DFT results

Calculations on one CO2 molecule in amorphous SiBCN (hydrogen content 8 at.%, cell composition Si28B24N54C8H10) (at one cell's lowest site, centred 2.78 Å from the nearest atom of the undisturbed glass, closest contact O to H 2.41 Å, at rest) with r2SCAN+rVV10 (remark: the glass is a bond-switching model; for the intact gas, which may also react with the glass) yield a harmonic wavenumber of the guest with the glass held still (highest mode) of 2400 cm-1, a harmonic wavenumber of the guest with the glass held still (2nd highest mode) of 1350 cm-1, a harmonic wavenumber of the guest with the glass held still (3rd highest mode) of 640 cm-1, a harmonic wavenumber of the guest with the glass held still (4th highest mode) of 630 cm-1, a harmonic wavenumber of the guest with the glass held still (5th highest mode) of 80 cm-1 and a harmonic wavenumber of the guest with the glass held still (6th highest mode) of 70 cm-1.
With r2SCAN+rVV10, we obtain for one Ne atom in a-SiO2 with a low mass density (at one cell's bottleneck, centred 3.08 Å from the nearest atom of the undisturbed glass, closest contact Ne to O 3.08 Å, at the transition state) (remark: the glass is a bond-switching model; the barrier is only a lower bound for its path; a lower path may be missing; the top is approximate, as no saddle converged) a harmonic wavenumber of the guest with the glass held still (highest mode) of 50 cm-1 and a harmonic wavenumber of the guest with the glass held still (2nd highest mode) of 40 cm-1.
With r2SCAN+rVV10, we obtain for one HF molecule in a-SiC:H with 42 at.% H (modeled as Si40C44H60) (at one cell's lowest site, centred 2.49 Å from the nearest atom of the undisturbed glass, closest contact H to H 1.59 Å, at rest) (remark: the glass is a bond-switching model) a harmonic wavenumber of the guest with the glass held still (highest mode) of 3680 cm-1, a harmonic wavenumber of the guest with the glass held still (2nd highest mode) of 510 cm-1, a harmonic wavenumber of the guest with the glass held still (3rd highest mode) of 450 cm-1, a harmonic wavenumber of the guest with the glass held still (4th highest mode) of 110 cm-1 and a harmonic wavenumber of the guest with the glass held still (5th highest mode) of 50 cm-1.
Calculations on one NO molecule in amorphous SiOCN (hydrogen content 11 at.%, cell composition Si40O40N18C10H14) (at one cell's lowest site, centred 3.13 Å from the nearest atom of the undisturbed glass, closest contact N to H 2.80 Å, at rest) with r2SCAN+rVV10 (remark: the glass is a bond-switching model; the search can miss sites where the gas takes an electron or reacts) yield a harmonic wavenumber of the guest with the glass held still (highest mode) of 1990 cm-1, a harmonic wavenumber of the guest with the glass held still (2nd highest mode) of 110 cm-1, a harmonic wavenumber of the guest with the glass held still (3rd highest mode) of 80 cm-1, a harmonic wavenumber of the guest with the glass held still (4th highest mode) of 60 cm-1 and a harmonic wavenumber of the guest with the glass held still (5th highest mode) of 50 cm-1.
Calculations on one H2O molecule in non-crystalline Al2SiO5 (at one cell's bottleneck, in a ring of 4 Al, 2 Si and 6 O atoms, centred 1.58 Å from the nearest atom of the undisturbed glass, closest contact H to O 1.35 Å, at the transition state) with r2SCAN+rVV10 (remark: a learned potential made the glass; for the intact gas, which may also react with the glass; a lower path may be missing) yield a harmonic wavenumber of the guest with the glass held still (highest mode) of 3800 cm-1, a harmonic wavenumber of the guest with the glass held still (2nd highest mode) of 2520 cm-1, a harmonic wavenumber of the guest with the glass held still (3rd highest mode) of 1480 cm-1, a harmonic wavenumber of the guest with the glass held still (4th highest mode) of 1200 cm-1, a harmonic wavenumber of the guest with the glass held still (5th highest mode) of 670 cm-1 and a harmonic wavenumber of the guest with the glass held still (6th highest mode) of 570 cm-1.
With r2SCAN+rVV10, we obtain for one H2O molecule in FSG (SiOF) with 7 at.% F (modeled as Si36F8O68) (at one cell's bottleneck, in a ring of 8 Si and 8 O atoms, centred 1.72 Å from the nearest atom of the undisturbed glass, closest contact H to F 1.91 Å, at the transition state) (remark: the glass is a bond-switching model) a harmonic wavenumber of the guest with the glass held still (7th highest mode) of 270 cm-1 and a harmonic wavenumber of the guest with the glass held still (8th highest mode) of 220 cm-1.
With r2SCAN+rVV10, we obtain for one CH4 molecule in organosilicate glass (SiCOH) with CH2 as a quarter of its bridges (modelled as Si32C16O48H32) (at one cell's bottleneck, in a ring of 11 Si, 5 C and 6 O atoms, centred 1.43 Å from the nearest atom of the undisturbed glass, closest contact H to H 1.79 Å, at the transition state) (remark: the glass is a bond-switching model) a harmonic wavenumber of the guest with the glass held still (7th highest mode) of 1360 cm-1, a harmonic wavenumber of the guest with the glass held still (8th highest mode) of 1340 cm-1, a harmonic wavenumber of the guest with the glass held still (9th highest mode) of 1320 cm-1, a harmonic wavenumber of the guest with the glass held still (10th highest mode) of 520 cm-1, a harmonic wavenumber of the guest with the glass held still (11th highest mode) of 320 cm-1 and a harmonic wavenumber of the guest with the glass held still (12th highest mode) of 290 cm-1.
With r2SCAN+rVV10, we obtain for one H2 molecule in amorphous AlN (at one cell's bottleneck, in a ring of 3 Al and 3 N atoms, centred 1.74 Å from the nearest atom of the undisturbed glass, closest contact H to N 1.70 Å, at the transition state) (remark: a learned potential made the glass; for the intact gas, which may also react with the glass) a harmonic wavenumber of the guest with the glass held still (highest mode) of 3830 cm-1, a harmonic wavenumber of the guest with the glass held still (2nd highest mode) of 1510 cm-1, a harmonic wavenumber of the guest with the glass held still (3rd highest mode) of 1440 cm-1, a harmonic wavenumber of the guest with the glass held still (4th highest mode) of 1010 cm-1 and a harmonic wavenumber of the guest with the glass held still (5th highest mode) of 960 cm-1.
With r2SCAN+rVV10, we obtain for one NH3 molecule in p-OSG (SiCOH) with 2 CH3 per 3 Si (cell composition Si27C18O45H54) (at one cell's bottleneck, centred 1.95 Å from the nearest atom of the undisturbed glass, closest contact H to H 2.35 Å, at the transition state) (remark: the glass is a bond-switching model; what the saddle joins is unconfirmed; one of the path's saddles is unconfirmed, so the barrier may be too low; a lower path may be missing) a harmonic wavenumber of the guest with the glass held still (7th highest mode) of 220 cm-1, a harmonic wavenumber of the guest with the glass held still (8th highest mode) of 140 cm-1, a harmonic wavenumber of the guest with the glass held still (9th highest mode) of 120 cm-1, a harmonic wavenumber of the guest with the glass held still (10th highest mode) of 80 cm-1 and a harmonic wavenumber of the guest with the glass held still (11th highest mode) of 70 cm-1.
Calculations on one Ne atom in amorphous SiO2 with one OH group per six Si atoms (Si36O75H6 model) (at one cell's bottleneck, in a ring of 7 Si and 7 O atoms, centred 2.01 Å from the nearest atom of the undisturbed glass, closest contact Ne to H 2.16 Å, at the transition state) with r2SCAN+rVV10 (remark: the glass is a bond-switching model) yield a harmonic wavenumber of the guest with the glass held still (highest mode) of 290 cm-1 and a harmonic wavenumber of the guest with the glass held still (2nd highest mode) of 210 cm-1.
Calculations on one N2 molecule in amorphous organosilicate dielectric (SiCOH) averaging 0.33 methyl groups per silicon atom (simulated as Si30C10O55H30) (at one cell's lowest site, centred 3.24 Å from the nearest atom of the undisturbed glass, closest contact N to H 2.99 Å, at rest) with r2SCAN+rVV10 (remark: the glass is a bond-switching model) yield a harmonic wavenumber of the guest with the glass held still (highest mode) of 2500 cm-1, a harmonic wavenumber of the guest with the glass held still (2nd highest mode) of 90 cm-1, a harmonic wavenumber of the guest with the glass held still (3rd highest mode) of 60 cm-1, a harmonic wavenumber of the guest with the glass held still (4th highest mode) of 40 cm-1 and a harmonic wavenumber of the guest with the glass held still (5th highest mode) of 30 cm-1.
Calculations on one H2O molecule in non-crystalline HfO2 (at one cell's lowest site, centred 2.21 Å from the nearest atom of the undisturbed glass, closest contact H to O 1.47 Å, at rest) with r2SCAN+rVV10 (remark: a learned potential made the glass; bonds of the glass change; for the intact gas, which may also react with the glass) yield a harmonic wavenumber of the guest with the glass held still (highest mode) of 3230 cm-1, a harmonic wavenumber of the guest with the glass held still (2nd highest mode) of 2480 cm-1, a harmonic wavenumber of the guest with the glass held still (3rd highest mode) of 1650 cm-1, a harmonic wavenumber of the guest with the glass held still (4th highest mode) of 1150 cm-1, a harmonic wavenumber of the guest with the glass held still (5th highest mode) of 980 cm-1 and a harmonic wavenumber of the guest with the glass held still (6th highest mode) of 880 cm-1.
With r2SCAN+rVV10, we obtain for one H2 molecule in amorphous Si44O66 cell representing SiOₓ at x = 1.5 (at one cell's lowest site, centred 2.94 Å from the nearest atom of the undisturbed glass, closest contact H to O 2.70 Å, at rest) (remark: the glass is a bond-switching model) a harmonic wavenumber of the guest with the glass held still (highest mode) of 4340 cm-1, a harmonic wavenumber of the guest with the glass held still (2nd highest mode) of 310 cm-1, a harmonic wavenumber of the guest with the glass held still (3rd highest mode) of 300 cm-1, a harmonic wavenumber of the guest with the glass held still (4th highest mode) of 190 cm-1 and a harmonic wavenumber of the guest with the glass held still (5th highest mode) of 130 cm-1.
Calculations on one triplet O2 molecule in borophosphosilicate glass with a 3:2:14 molar ratio of boron to phosphorus to silicon (model composition Si28B6P4O75) (at one cell's bottleneck, in a ring of 7 Si, 1 B, 3 P and 11 O atoms, centred 2.42 Å from the nearest atom of the undisturbed glass, closest contact O to O 2.57 Å, at the transition state) with r2SCAN+rVV10 (remark: the glass is a bond-switching model; the search can miss sites where the gas takes an electron or reacts) yield a harmonic wavenumber of the guest with the glass held still (highest mode) of 1630 cm-1, a harmonic wavenumber of the guest with the glass held still (2nd highest mode) of 240 cm-1, a harmonic wavenumber of the guest with the glass held still (3rd highest mode) of 210 cm-1, a harmonic wavenumber of the guest with the glass held still (4th highest mode) of 140 cm-1 and a harmonic wavenumber of the guest with the glass held still (5th highest mode) of 120 cm-1.
Calculations on one CH4 molecule in amorphous carbon hydrogenated to 36 at.% H (model composition C96H54) (at one cell's bottleneck, centred 1.8 Å from the nearest atom of the undisturbed glass, closest contact H to H 1.66 Å, at the transition state) with r2SCAN+rVV10 (remark: the glass is a bond-switching model; a lower path may be missing) yield a harmonic wavenumber of the guest with the glass held still (7th highest mode) of 1380 cm-1, a harmonic wavenumber of the guest with the glass held still (8th highest mode) of 1360 cm-1, a harmonic wavenumber of the guest with the glass held still (9th highest mode) of 1350 cm-1, a harmonic wavenumber of the guest with the glass held still (10th highest mode) of 710 cm-1, a harmonic wavenumber of the guest with the glass held still (11th highest mode) of 560 cm-1 and a harmonic wavenumber of the guest with the glass held still (12th highest mode) of 430 cm-1.
Calculations on one H2O molecule in hydrogenated amorphous silicon carbonitride (a-SiCN:H, 39 at.% H, Si36N22C28H54 cell) (at one cell's lowest site, centred 1.84 Å from the nearest atom of the undisturbed glass, closest contact O to H 1.83 Å, at rest) with r2SCAN+rVV10 (remark: the glass is a bond-switching model; for the intact gas, which may also react with the glass) yield a harmonic wavenumber of the guest with the glass held still (7th highest mode) of 220 cm-1, a harmonic wavenumber of the guest with the glass held still (8th highest mode) of 140 cm-1 and a harmonic wavenumber of the guest with the glass held still (9th highest mode) of 90 cm-1.